Simulation summary

## α-Bi$_{2}$Te$_{3}$, Mo interstitial defect, Δμ$_{i}$ = 0 for all elements, relative to the elemental phases
hybrid DFT (HSE06) results
remark: a lower state may be missing; a hybrid suits this metal reservoir poorly; not checked against measurements
ΔH$_{f}$ (E$_{F}$ = E$_{VBM}$ + E$_{g}$/2): 1.32 eV
thermodynamically stable charge state at E$_{F}$ = E$_{VBM}$ + E$_{g}$/2: 3 e
E$_{f}$(q = +3, E$_{F}$ = E$_{VBM}$): 0.02 eV
E$_{f}$(q = +1, E$_{F}$ = E$_{VBM}$): 1.69 eV
E$_{f}$(q = 0, E$_{F}$ = E$_{VBM}$): 2.53 eV

## BiSbTe$_{3}$ (space group P2/m), Sb-site Ta, ordered alloy, elemental reference states for all atomic chemical potentials
rev-vdW-DF2 with HSE06 band edges results
remark: an unsure finite-size correction; not checked against measurements
ΔH$_{f}$ (E$_{F}$ = E$_{VBM}$ + E$_{g}$/2): 0.50 eV
thermodynamically stable charge state at E$_{F}$ = E$_{VBM}$ + E$_{g}$/2: 2 e

## luzonite AlAs$_{4}$Ga$_{3}$, Al-site Ti, ordered alloy, elemental reference states for all atomic chemical potentials
r²SCAN with HSE06 band edges results
remark: not checked against measurements
ΔH$_{f}$ (E$_{F}$ = E$_{VBM}$ + E$_{g}$/2): 0.82 eV
thermodynamically stable charge state at E$_{F}$ = E$_{VBM}$ + E$_{g}$/2: 0.00 e

## MgSe$_{2}$Zn (space group P$\bar{4}$m2), Mg-site Rh, ordered alloy, elemental reference states for all atomic chemical potentials
hybrid DFT (HSE06) results
remark: a hybrid suits this metal reservoir poorly; not checked against measurements
ΔH$_{f}$ (E$_{F}$ = E$_{VBM}$ + E$_{g}$/2): 3.02 eV
thermodynamically stable charge state at E$_{F}$ = E$_{VBM}$ + E$_{g}$/2: 0.00 e
E$_{f}$(q = +2, E$_{F}$ = E$_{VBM}$): 2.34 eV
E$_{f}$(q = +1, E$_{F}$ = E$_{VBM}$): 2.44 eV
E$_{f}$(q = 0, E$_{F}$ = E$_{VBM}$): 3.02 eV
E$_{f}$(q = -1, E$_{F}$ = E$_{VBM}$): 5.29 eV

## O$_{3}$PbZr (space group Pbam), Zr-site Ta, Δμ$_{i}$ = 0 for all elements, relative to the elemental phases
r²SCAN with HSE06 band edges results
remark: not checked against measurements
ΔH$_{f}$ (E$_{F}$ = E$_{VBM}$ + E$_{g}$/2): 0.73 eV
thermodynamically stable charge state at E$_{F}$ = E$_{VBM}$ + E$_{g}$/2: 1 e

## O$_{4}$SiZr (space group I4$_{1}$/amd), Zn interstitial defect, Δμ$_{i}$ = 0 for all elements, relative to the elemental phases
rev-vdW-DF2 with HSE06 band edges results
remark: a lower state may be missing; not checked against measurements
ΔH$_{f}$ (E$_{F}$ = E$_{VBM}$ + E$_{g}$/2): 2.55 eV
thermodynamically stable charge state at E$_{F}$ = E$_{VBM}$ + E$_{g}$/2: 2 e

## Al$_{4}$AsSb$_{3}$ (space group P$\bar{4}$3m), Al-site Sc, ordered alloy, elemental reference states for all atomic chemical potentials
r²SCAN+rVV10 with HSE06 band edges results
remark: not checked against measurements
ΔH$_{f}$ (E$_{F}$ = E$_{VBM}$ + E$_{g}$/2): -0.43 eV
thermodynamically stable charge state at E$_{F}$ = E$_{VBM}$ + E$_{g}$/2: 0.00 e

## α-As$_{2}$Se$_{3}$, Ar interstitial defect, Δμ$_{i}$ = 0 for all elements, relative to the elemental phases
r²SCAN+rVV10 with HSE06 band edges results
remark: a lower state may be missing; not converged with the cell's size; not checked against measurements
ΔH$_{f}$ (E$_{F}$ = E$_{VBM}$ + E$_{g}$/2): 1.78 eV
thermodynamically stable charge state at E$_{F}$ = E$_{VBM}$ + E$_{g}$/2: 0.00 e

## ferroelectric LiO$_{3}$Ta (space group R3c), Li-site Nb, Δμ$_{i}$ = 0 for all elements, relative to the elemental phases
hybrid DFT (HSE06) results
remark: a hybrid suits this metal reservoir poorly; not checked against measurements
ΔH$_{f}$ (E$_{F}$ = E$_{VBM}$ + E$_{g}$/2): -2.67 eV
thermodynamically stable charge state at E$_{F}$ = E$_{VBM}$ + E$_{g}$/2: 4 e
E$_{f}$(q = +4, E$_{F}$ = E$_{VBM}$): -13.52 eV
E$_{f}$(q = +3, E$_{F}$ = E$_{VBM}$): -9.74 eV
E$_{f}$(q = +2, E$_{F}$ = E$_{VBM}$): -5.46 eV
E$_{f}$(q = +1, E$_{F}$ = E$_{VBM}$): -1.03 eV

## α-MoO3 (space group Pnma), interstitial W, with the pure elements as reservoirs
rev-vdW-DF2 with HSE06 band edges results
remark: a lower state may be missing; not checked against measurements
ΔH$_{f}$ (E$_{F}$ = E$_{VBM}$ + E$_{g}$/2): -3.97 eV
thermodynamically stable charge state at E$_{F}$ = E$_{VBM}$ + E$_{g}$/2: 4 e

## Ge$_{4}$S$_{3}$Se (space group P$\bar{1}$), Se-site N, ordered alloy, elemental reference states for all atomic chemical potentials
r²SCAN+rVV10 with HSE06 band edges results
remark: not checked against measurements
ΔH$_{f}$ (E$_{F}$ = E$_{VBM}$ + E$_{g}$/2): 1.20 eV
thermodynamically stable charge state at E$_{F}$ = E$_{VBM}$ + E$_{g}$/2: -1 e

## InAlP2 (space group P-4m2), Ag on Al's site, with the pure elements as reservoirs
r²SCAN with HSE06 band edges + a polaron self-interaction correction results
remark: not checked against measurements
ΔH$_{f}$ (E$_{F}$ = E$_{VBM}$ + E$_{g}$/2): 2.92 eV
thermodynamically stable charge state at E$_{F}$ = E$_{VBM}$ + E$_{g}$/2: -1 e

## AlGaSb$_{2}$ (space group P$\bar{4}$m2), Al-site Be, ordered alloy, elemental reference states for all atomic chemical potentials
r²SCAN+rVV10 with HSE06 band edges results
remark: not checked against measurements
ΔH$_{f}$ (E$_{F}$ = E$_{VBM}$ + E$_{g}$/2): 0.60 eV
thermodynamically stable charge state at E$_{F}$ = E$_{VBM}$ + E$_{g}$/2: -1 e

## C-type Dy$_{2}$O$_{3}$, Au interstitial defect, Δμ$_{i}$ = 0 for all elements, relative to the elemental phases
hybrid DFT (HSE06) results
remark: a lower state may be missing; the guest's 4f shell is frozen; not checked against measurements
ΔH$_{f}$ (E$_{F}$ = E$_{VBM}$ + E$_{g}$/2): 4.68 eV
thermodynamically stable charge state at E$_{F}$ = E$_{VBM}$ + E$_{g}$/2: 1 e
E$_{f}$(q = +4, E$_{F}$ = E$_{VBM}$): -0.47 eV
E$_{f}$(q = +3, E$_{F}$ = E$_{VBM}$): -0.38 eV
E$_{f}$(q = +1, E$_{F}$ = E$_{VBM}$): 1.95 eV
E$_{f}$(q = -1, E$_{F}$ = E$_{VBM}$): 8.72 eV

## rhombohedral Bi2Se3 (space group R-3m), interstitial Al, with the pure elements as reservoirs
hybrid DFT (HSE06) results
remark: a lower state may be missing; not checked against measurements
ΔH$_{f}$ (E$_{F}$ = E$_{VBM}$ + E$_{g}$/2): -1.63 eV
thermodynamically stable charge state at E$_{F}$ = E$_{VBM}$ + E$_{g}$/2: 3 e
E$_{f}$(q = +3, E$_{F}$ = E$_{VBM}$): -2.89 eV

## Ge4Se3S (space group P-1), interstitial H, an ordered alloy, with the pure elements as reservoirs
r²SCAN+rVV10 with HSE06 band edges results
remark: a lower state may be missing; not checked against measurements
ΔH$_{f}$ (E$_{F}$ = E$_{VBM}$ + E$_{g}$/2): 0.65 eV
thermodynamically stable charge state at E$_{F}$ = E$_{VBM}$ + E$_{g}$/2: 1 e

## CdMg$_{3}$Te$_{4}$ (space group P$\bar{4}$3m), Cd-site Bi, ordered alloy, elemental reference states for all atomic chemical potentials
r²SCAN+rVV10 with HSE06 band edges results
remark: not checked against measurements
ΔH$_{f}$ (E$_{F}$ = E$_{VBM}$ + E$_{g}$/2): 1.61 eV
thermodynamically stable charge state at E$_{F}$ = E$_{VBM}$ + E$_{g}$/2: 1 e

## Al$_{7}$BN$_{8}$ (space group Cm), Al-site Re, ordered alloy, Wyckoff 4b, NN: 4 N, d$_{avg}$ = 1.90 Å, Δμ$_{i}$ = 0 vs. pure elements
hybrid DFT (HSE06) results
remark: a hybrid suits this metal reservoir poorly; not checked against measurements
ΔH$_{f}$ (E$_{F}$ = E$_{VBM}$ + E$_{g}$/2): 5.91 eV
thermodynamically stable charge state at E$_{F}$ = E$_{VBM}$ + E$_{g}$/2: 1 e
E$_{f}$(q = +4, E$_{F}$ = E$_{VBM}$): -0.95 eV
E$_{f}$(q = +3, E$_{F}$ = E$_{VBM}$): -0.41 eV
E$_{f}$(q = +2, E$_{F}$ = E$_{VBM}$): 0.99 eV
E$_{f}$(q = +1, E$_{F}$ = E$_{VBM}$): 3.39 eV

## cubic O$_{3}$SrTi (space group Pm$\bar{3}$m), Ag interstitial defect, Δμ$_{i}$ = 0 for all elements, relative to the elemental phases
r²SCAN with HSE06 band edges results
remark: a lower state may be missing; not checked against measurements
ΔH$_{f}$ (E$_{F}$ = E$_{VBM}$ + E$_{g}$/2): 4.81 eV
thermodynamically stable charge state at E$_{F}$ = E$_{VBM}$ + E$_{g}$/2: 2 e

## HfO$_{4}$Zr (space group P2$_{1}$), Hf-site Gd, ordered alloy, elemental reference states for all atomic chemical potentials
hybrid DFT (HSE06) results
remark: a hybrid suits this metal reservoir poorly; the guest's 4f shell is frozen; not checked against measurements
ΔH$_{f}$ (E$_{F}$ = E$_{VBM}$ + E$_{g}$/2): 1.11 eV
thermodynamically stable charge state at E$_{F}$ = E$_{VBM}$ + E$_{g}$/2: -1 e
E$_{f}$(q = +1, E$_{F}$ = E$_{VBM}$): 2.28 eV
E$_{f}$(q = -1, E$_{F}$ = E$_{VBM}$): 3.98 eV

## zinc blende CdTe (space group F$\bar{4}$3m), Na interstitial defect, Δμ$_{i}$ = 0 for all elements, relative to the elemental phases
hybrid DFT (HSE06) results
remark: a lower state may be missing; not checked against measurements
ΔH$_{f}$ (E$_{F}$ = E$_{VBM}$ + E$_{g}$/2): -0.81 eV
thermodynamically stable charge state at E$_{F}$ = E$_{VBM}$ + E$_{g}$/2: 1 e
E$_{f}$(q = +1, E$_{F}$ = E$_{VBM}$): -1.60 eV

## zinc blende BP, B-site Nb, Δμ$_{i}$ = 0 for all elements, relative to the elemental phases
r²SCAN with HSE06 band edges results
remark: not converged with the cell's size; not checked against measurements
ΔH$_{f}$ (E$_{F}$ = E$_{VBM}$ + E$_{g}$/2): 5.28 eV
thermodynamically stable charge state at E$_{F}$ = E$_{VBM}$ + E$_{g}$/2: 0.00 e

## zinc-blende GaP (space group F-43m), interstitial B, with the pure elements as reservoirs
rev-vdW-DF2 with HSE06 band edges results
remark: a lower state may be missing; not checked against measurements
ΔH$_{f}$ (E$_{F}$ = E$_{VBM}$ + E$_{g}$/2): 3.98 eV
thermodynamically stable charge state at E$_{F}$ = E$_{VBM}$ + E$_{g}$/2: 1 e

## zinc-blende ZnSe (space group F-43m), interstitial Mn, with the pure elements as reservoirs
rev-vdW-DF2 with HSE06 band edges results
remark: a lower state may be missing; not checked against measurements
ΔH$_{f}$ (E$_{F}$ = E$_{VBM}$ + E$_{g}$/2): 1.71 eV
thermodynamically stable charge state at E$_{F}$ = E$_{VBM}$ + E$_{g}$/2: 2 e

## rock-salt PbSe (space group Fm-3m), interstitial N, with the pure elements as reservoirs
rev-vdW-DF2 with HSE06 band edges results
remark: a lower state may be missing; not checked against measurements
ΔH$_{f}$ (E$_{F}$ = E$_{VBM}$ + E$_{g}$/2): 2.71 eV
thermodynamically stable charge state at E$_{F}$ = E$_{VBM}$ + E$_{g}$/2: -1 e